Computed values

We ran r2SCAN on InAs (F4̄3m, cubic) (in uniaxial strain normal to (111), lateral lattice held) and found that its small-strain constrained modulus is 109 GPa.

When an N atom (in a molecule with no bond to the surface; bonded to 2 C and Mo; one of 4 alike) of intact adsorbed Mo(NMe2)4 on silanol-terminated SiO₂ (α-cristobalite, (101) face) with 4.9 single ≡Si–OH sites per nm² (coverage 0.61 per nm²) is calculated with r²SCAN ΔSCF on r²SCAN+rVV10 geometries (remark: not checked against measurements), the core-level N 1s binding-energy shift relative to N bonded to 2 C and Mo in gaseous Mo(NMe2)4 is 0.08 eV, the initial-state part of the N 1s shift (relative to N bonded to 2 C and Mo in gaseous Mo(NMe2)4) is 0.67 eV and the final-state (screening) part of the N 1s shift (relative to N bonded to 2 C and Mo in gaseous Mo(NMe2)4) is -0.59 eV.

When an O atom (bonded to 1 In, 1 Ga and 2 Zn; 3.13 Å from the defect) at an O vacancy holding one H (charge -1; as H on metal; the missing O was bonded to 3 In; nearest metals In at 1.7 Å, In at 1.8 Å, In at 2.2 Å, Zn at 3.1 Å and In at 3.2 Å) in glassy InGaZnO₄ is calculated with r2SCAN (remark: not checked against measurements; a learned potential made the glass; it may ionize in a larger cell; metals trap two of the electrons, and in HSE06 such forms are almost never as stable as charge +1; without the cell's charged background, about 0.2 eV higher per unit of positive charge; with the core hole its sign may differ), the initial-state ΔBE(O 1s) vs. the O mean in the defect-free film is 0.10 eV and the initial-state contribution to the O 1s binding energy shift, referenced to the same atom with no defect present is -0.28 eV.

When the recoil ejection of O from the surface of bare monoclinic ZrO2(-111) (kick 50° from the outward normal at a random open azimuth to the O atom, which has 2 O-Zr bonds to the surface and is outermost, 1.33 nm² cell at 0 K) is calculated with RPBE on r²SCAN geometries (remark: not checked against measurements), the frozen-geometry removal energy E_rem of neutral O is 8.94 eV.

When gaseous RuMeF (name: fluoro(methyl)ruthenium) is calculated with binary-encounter-Bethe (BEB) theory on G0W0 levels//ωB97X-D3(BJ) (remark: not checked against measurements), the electron-impact ionization rate constant (Maxwellian EEDF, Te = 2 eV) is 2.8e-16 m³/s, the electron-impact ionization rate constant (Maxwellian EEDF, Te = 3 eV) is 2.2e-15 m³/s, the electron-impact ionization rate constant (Maxwellian EEDF, Te = 5 eV) is 1.4e-14 m³/s and the electron-impact ionization rate constant (Maxwellian EEDF, Te = 10 eV) is 7.1e-14 m³/s.

When an In atom (bonded to 5 O; 3.48 Å from the defect) at interstitial H (charge -1; as H on metal; nearest metals Ga at 1.6 Å, In at 2.1 Å, Ga at 3.0 Å, Ga at 3.1 Å and Ga at 3.4 Å) in amorphous indium gallium oxide with an atomic In:Ga ratio of 2:1 is calculated with HSE06 on r²SCAN geometries (remark: such values missed their lab check, which had only other elements; a learned potential made the glass; usually not the lowest form at this charge; the sign means little, as η is near 1), the indium-115 quadrupolar coupling C_Q is -211 MHz.

When a rutile (100) TiO₂/GeO₂ SL (5 and 1 cation planes in turn, stress-free, space group P2/m, the ideal rutile cell's axes) is calculated with r²SCAN+rVV10 (remark: this method missed its lab check; undoped rutile TiO2 comes out much too soft), the polar soft-mode frequency ωSM along a is 151 cm^-1, the fractional soft-mode contribution to ε_ion along a is 0.10 and the ratio of the soft-mode dielectric strength to the ionic permittivity along b is 0.17.

When C on Ge's site next to N on Ge's site in diamond-cubic Ge (Fd-3m) (net spin 0 μB at charge -1 and 1 μB at charge -2, in a metastable form at charge -1) is calculated with HISS (remark: it has rearranged away from the named sites; one charge is never the lowest (negative U); such values missed their lab check), the Franck–Condon energy EFC in final charge state -1, from the ground-state geometry of initial charge state -2 is 0.11 eV, the HR factor, q = -1, starting at the q = -2 geometry is 11, the energy of the effective phonon mode at charge -1, 1D configuration coordinate for the -1/-2 transition is 10 meV, the Franck–Condon energy EFC in final charge state -2, from the ground-state geometry of initial charge state -1 is 0.13 eV, the HR factor, q = -2, starting at the q = -1 geometry is 12 and the energy of the effective phonon mode at charge -2, 1D configuration coordinate for the -1/-2 transition is 11 meV.

We ran rev-vdW-DF2 on the reaction AlH(CH3)2* + CuCl* → AlH(CH3)2Cl* + Cu* on Al/Cu-terminated η2-CuAl(001) (axes b < c < a) and found that its TS Cu···Cl distance (bond cleavage) is 3.26 Å, its dTS(Al-Cl), forming bond is 3.54 Å, its imaginary frequency of the transition state (magnitude, rigid slab) is 32 cm^-1, its net QTAIM charge on the adsorbate in the transition state is -1.90 e and its zero-point energy correction to the forward activation energy is -0.01 eV.

When the reaction H* + H* → H2(g) (recombinative desorption) at two top atoms that face each other across a trough (Al-H and N-H) on otherwise clean AlN(101̄0) surface (1.23 nm² cell) is calculated with ωB97M-V//r²SCAN+rVV10 (remark: not checked against measurements), the reaction energy ΔEr to the isolated products is 1.41 eV, the ΔEr to the adsorbed product state, prior to desorption is 1.15 eV and the energy needed to release the adsorbed product into the gas phase is 0.26 eV.

We ran r²SCAN+rVV10 on O₂ adsorbate on GaN(0001) with H atop three out of four surface Ga atoms (coverage 0.95 per nm², intact) (remark: the slab has an unscreened polarization field; at best metastable, as a reacted form is lower in r2SCAN+rVV10) and found that its adsorption-induced deformation energy of the surface is 0.02 eV, its deformation energy of the adsorbate is 0.00 eV, its interaction term of the adsorption energy, with adsorbate and surface in their deformed geometries is -0.39 eV, its ΔEc,nl on adsorption (nonlocal dispersion term) is -0.14 eV, its zero-point energy change upon adsorption (ΔZPE) is 0.03 eV and its ω_max of the adsorbate (harmonic) is 1545 cm^-1.

When Os incorporated on the Ti sublattice (Os_Ti) in rutile (TiO₂) (net spin 1 μB at charge +3 and 2 μB at charge +2) is calculated with HSE06 (remark: depends on the cell's size; the host also self-traps holes; such energies were too low in their lab check), the Eem^vert (h⁺ capture, initial q = +2) is 0.40 eV and the E_abs for hole photoemission to the valence band from q = +3 (vertical) is 1.94 eV.